formula & symmetry & case & functional & remark & result & experiment \\
\hline
unsupported 6-cation-layer (001) slab cleaved from ferroelectric o-ZrO$_{2}$ (Pca21) & - & polar axis c, with 2 H2O taken up on each face and 1 × (H⁺ taken off on the positive face and H⁺ added on the negative face) per 27 Å² cell & r²SCAN+rVV10 & not checked against measurements & E$_{surf}$ (mean of both faces, relative to the crystal and free H2O at 0 K) -0.20 J m⁻²; formation energy relative to monoclinic P21/c bulk and gas-phase H$_{2}$O at 0 K -19.3 meV per cation; energy of the uncleaved crystal above the bulk monoclinic phase (space group P21/c) 34.8 meV per cation & - \\
unsupported (112) thin film of I41/amd anatase TiO$_{2}$ with a thickness of 6 metal-atom layers & - & with 3 H2O taken up on each face per 29 Å² cell & r²SCAN+rVV10 & this method missed its lab check & E$_{surf}$ (mean of both faces, relative to the crystal and free H2O at 0 K) -0.67 J m⁻²; E$_{ads}$ per H$_{2}$O on the clean slab (negative if exothermic) -1.122 eV & - \\
freestanding (010)-oriented antipolar Pbca Hf$_{0.5}$Zr$_{0.5}$O$_{2}$ thin film with a thickness of 6 cation layers & - & indexed on a 10.0 × 5.2 × 5.1 Å cell, Hf and Zr in alternate planes, in-plane lattice relaxed, with areas as cut, bare & PBEsol on r²SCAN+rVV10 geometries & not checked against measurements & E$_{surf}$ (mean of both faces) 1.68 J m⁻²; ΔE vs. bulk monoclinic (P21/c) 485.4 meV per cation; energy of the uncleaved crystal above the bulk monoclinic phase (space group P21/c) 40.9 meV per cation; magnitude of the vacuum potential step across the slab 0.76 eV & - \\
free-standing (101) slab of tetragonal (P42/nmc) HfO$_{2}$ with 5 cation layers & - & indexed on a 3.6 × 3.6 × 5.2 Å cell, with 1 × (O replaced by 2 Cl) on each face per 45 Å² cell & r²SCAN+rVV10 & not checked against measurements & E$_{surf}$ (mean of both faces, relative to the crystal and free HCl and H2O at 0 K) 0.74 J m⁻²; E$_{rel}$ w.r.t. bulk monoclinic P21/c, HCl(g) and H$_{2}$O(g) at 0 K 334.3 meV per cation; energy of the uncleaved crystal above the bulk monoclinic phase (space group P21/c) 127.8 meV per cation; formation energy of the Cl-substituted slab from the clean slab and HCl with loss of H$_{2}$O, per O replaced by 2 Cl (negative if favourable) -2.278 eV; magnitude of the vacuum potential step across the slab 0.00 eV; IE shift vs. bare film (from bulk E$_{v}$, avg. of both faces) 1.01 eV & - \\
Ni2Al3 & P-3m1 & (10-12) surface, outer planes as cut: AlNi/Al/AlNi/AlNi at depths of 0.0/0.7/1.5/2.0 Å, axes: 4.0 × 4.0 × 4.9 Å & RPBE//rev-vdW-DF2 & not checked against measurements & E$_{surf}$ 2.02 J m⁻² & - \\
isolated slab of 5 cation layers cleaved from bulk α-Al$_{2}$O$_{3}$ (corundum, R$\bar{3}$c) along the (01$\bar{1}$2) plane & - & indexed on a 4.8 × 4.8 × 13.0 Å cell, bare & one-shot HSE06 on r²SCAN+rVV10 orbitals and geometries & not checked against measurements & E$_{surf}$ (mean of both faces) 2.18 J m⁻²; energy relative to the bulk α (corundum, R-3c) phase 662.0 meV per cation & - \\
Mo & Im$\bar{3}$m, #229 & (321) slab & r²SCAN+rVV10//rev-vdW-DF2 & not checked against measurements & E$_{surf}$ 3.61 J m⁻² & Mo (Im-3m): mean surface energy 1.96 J/m² (solid-vapor, at the melting point) \\
rhodium silicide Rh$_{2}$Si & Pnma, #62 & (102) slab, outer planes as cut: Rh/Rh/Rh/Rh at depths of 0.0/0.2/0.3/0.5 Å, axes: 5.5 × 3.9 × 7.4 Å & RPBE//rev-vdW-DF2 & not checked against measurements & E$_{surf}$ (at mid-range chemical potentials) 2.16 J m⁻² & - \\
unsupported (100) thin film of fluorite-structured CeO$_{2}$ (Fm-3m) with 6 cation layers & - & with 3 H2O taken up on each face per 29 Å² cell & HSE06 on r²SCAN+rVV10 geometries & the same calculation in r2SCAN+rVV10 missed its lab check & E$_{surf}$ (mean of both faces, relative to the crystal and free H2O at 0 K) -0.18 J m⁻²; E$_{ads}$ per H$_{2}$O on the clean slab (negative if exothermic) -1.047 eV & - \\
RuAl & Pm-3m & (5 5 -1) surface, unreconstructed, vicinal to (110), lowest-energy edge termination in PBEsol at midway chemical potentials, whose least coordinated atom is Al with 7 neighbours, with 0.5 more Al atoms per period than the crystal and its terraces would have & DFT (PBEsol) & not checked against measurements & E$_{surf}$ (chemical potentials midway between the pure elements' limits) 2.54 J m⁻² & - \\
(100)-cut slab of B1-ZnO (Fm-3m) with 4 cationic layers and vacuum on both sides & - & bare & r²SCAN on r²SCAN+rVV10 geometries & not checked against measurements & E$_{surf}$ (mean of both faces) 0.83 J m⁻²; formation energy E$_{f}$ with respect to bulk wurtzite (P63mc) 437.3 meV per cation; energy of the crystal that it was cut from relative to the bulk wurtzite (P63mc) phase 203.3 meV per cation; magnitude of the vacuum potential step across the slab 0.00 eV & - \\
(0001)-cut slab of B4 (wurtzite, P63mc) GaN with 4 cationic layers and vacuum on both sides & - & 2×2 cell, with 1 × (N³⁻ added on the positive face and N³⁻ taken off on the negative face) per 35 Å² cell & PBEsol on r²SCAN+rVV10 geometries & not checked against measurements; unsure, as the film's gap is nearly or fully closed in r2SCAN+rVV10 & E$_{surf}$ (mean of both faces) 2.63 J m⁻²; formation energy E$_{f}$ with respect to bulk wurtzite (P63mc) 721.6 meV per cation; E$_{vac}$(P+ face) − E$_{vac}$(P− face) -0.73 eV & - \\